crystal	symmetry	system	functional	remark	result
InGaZnO4	P2/m	interstitial N, with its cations ordered, in its lowest form at each charge	r2SCAN meta-GGA	not checked against measurements	defect relaxation volume for q = 0 11.8 Å3
Cu	Fm-3m	I_i diffusion, at rest I takes a site of Cu and pushes that atom out, at the highest saddle for diffusion in three dimensions, I next to 8 Cu, host Cu displaced off the lattice sites	r2SCAN meta-GGA	rough, from a coarse k-mesh	Ω_rel 42.1 Å3
Mo3Si	Pm-3n	Mo on Si's site	r2SCAN meta-GGA	-	relaxation volume in a 216-site supercell 6.3 Å3; distance from the point-defect atom to the closest molybdenum atom 2.77 Å; Q_Bader(Mo), defect atom -0.03 e
wurtzite AlN	P63mc	Si on Al's site next to a vacancy of N, in its lowest form at each charge	r2SCAN meta-GGA	not checked against measurements	ΔV_rel (q = -1, E_F = E_V) -1.0 Å3; defect relaxation volume in charge state -1 at E_F = E_CBM -7.7 Å3; ∂E^f/∂ε_biax, (001) plane, tensile ε > 0, q = -1, E_F = VBM 67 meV/%; dE_f/dε for uniaxial stress ∥ [100] (ε > 0 in tension, q = -1, E_F = E_VBM, min. over orientations) -18 meV/%; strain coefficient of the formation energy (tension positive) for uniaxial loading along [100] with free lateral relaxation, most positive over orientations, charge -1, Fermi level at E_V 45 meV/%
4H-CSi	-	H_i-As_Si associate, in its lowest form at each charge	HSE06 hybrid DFT	not checked against measurements	defect relaxation volume for q = 0 4.4 Å3; formation energy sensitivity to equibiaxial tensile strain in the (001) plane for the defect with charge 0, ∂E_form/∂ε -115 meV/%; rate of change of the formation energy with uniaxial-stress tensile strain along [100], q = 0, lowest value over orientations -51 meV/%; highest slope of formation energy vs. tensile strain among defect orientations, uniaxial stress along [100], charge 0 -34 meV/%
beta-Ga2O3	C2/m	Bi_Ga, in its lowest form at each charge	r2SCAN meta-GGA	not checked against measurements	ΔV_rel (q = +1, E_F = E_V) 13.8 Å3; defect relaxation volume in charge state +1 at E_F = E_CBM 21.0 Å3
Al3Zr	I4/mmm	W_Al, the 4c Al site, D023 structure	r2SCAN meta-GGA	-	relaxation volume in a 200-site supercell 4.4 Å3; distance from the point-defect atom to the closest aluminum atom 2.77 Å; Q_Bader(W), defect atom -2.00 e
m-O2Zr	-	Zn_Zr, in its lowest form at each charge	HSE06 hybrid DFT	not checked against measurements	ΔV_rel (q = -2, E_F = E_V) 1.4 Å3; defect relaxation volume in charge state -2 at E_F = E_CBM 2.6 Å3; ∂E^f/∂ε_biax, (001) plane, tensile ε > 0, q = -2, E_F = VBM -81 meV/%; formation energy change per unit tensile strain under [100] uniaxial stress, q = -2, E_F at the valence band maximum -76 meV/%
wurtzite ZnO	P63mc	Al on Zn's site, in its lowest form at each charge	HSE06 hybrid DFT	not checked against measurements	ΔV_rel (q = +1, E_F = E_V) -2.3 Å3; defect relaxation volume in charge state +1 at E_F = E_CBM 0.3 Å3; ∂E^f/∂ε_biax, (001) plane, tensile ε > 0, q = +1, E_F = VBM 9 meV/%; formation energy change per unit tensile strain under [100] uniaxial stress, q = +1, E_F at the valence band maximum 2 meV/%
C	Fd-3m	Os on C's site, in its lowest form at each charge	HSE06 hybrid DFT	-	ΔV_rel (q = +1, E_F = E_V) 13.7 Å3; defect relaxation volume in charge state +1 at E_F = E_CBM 14.5 Å3; min. slope of formation energy vs. (001) biaxial tensile strain across orientational variants of the defect, q = +1, E_F = VBM -734 meV/%; (dE_f/dε_∥)_max over orientations, (001) biaxial strain, tension positive, q = +1, E_F = E_VBM -651 meV/%; dE_f/dε for uniaxial stress ∥ [110] (ε > 0 in tension, q = +1, E_F = E_VBM, min. over orientations) -364 meV/%; strain coefficient of the formation energy (tension positive) for uniaxial loading along [110] with free lateral relaxation, most positive over orientations, charge +1, Fermi level at E_V -322 meV/%
Au	Fm-3m	hafnium replacing gold at the intrinsic stacking fault on the (111) plane	r²SCAN (VASP)	-	relaxation volume Ω_rel in the bulk-like region distant from the fault 2.3 Å3
diamond cubic Si	Fd-3m	Co_i, in the lowest form on its migration path	r2SCAN meta-GGA	a rival form or path lies close; this method missed its lab check	defect relaxation volume for q = 0 -0.8 Å3
B1 MgO	-	V_Mg-Na_Mg associate, in its lowest form at each charge	DD-r²SCAN	not checked against measurements	ΔV_rel (q = -1, E_F = E_V) 8.0 Å3; defect relaxation volume in charge state -1 at E_F = E_CBM -2.4 Å3
monoclinic HfO2	-	V_O, in its lowest form at each charge	HSE06 hybrid DFT	not checked against measurements	ΔV_rel (q = +2, E_F = E_V) 0.5 Å3; defect relaxation volume in charge state +2 at E_F = E_CBM 0.7 Å3; ∂E^f/∂ε_biax, (001) plane, tensile ε > 0, q = +2, E_F = VBM 42 meV/%; formation energy change per unit tensile strain under [100] uniaxial stress, q = +2, E_F at the valence band maximum 45 meV/%
Si3W5	I4/mcm	substitutional O (O_Si) in the off-centre configuration, the 4a Si site	r2SCAN meta-GGA	-	relaxation volume in a 192-site supercell 0.4 Å3; distance from the point-defect atom to the closest tungsten atom 2.00 Å; Δr(O), displacement of the defect atom from the site centre 1.16 Å; Q_Bader(O), defect atom -1.22 e
N2OSi2	Cmc21	C_N, in its lowest form at each charge	DD-r²SCAN	not checked against measurements	ΔV_rel (q = -1, E_F = E_V) 7.3 Å3; defect relaxation volume in charge state -1 at E_F = E_CBM -2.8 Å3; ∂E^f/∂ε_biax, (001) plane, tensile ε > 0, q = -1, E_F = VBM -100 meV/%; formation energy change per unit tensile strain under [100] uniaxial stress, q = -1, E_F at the valence band maximum -36 meV/%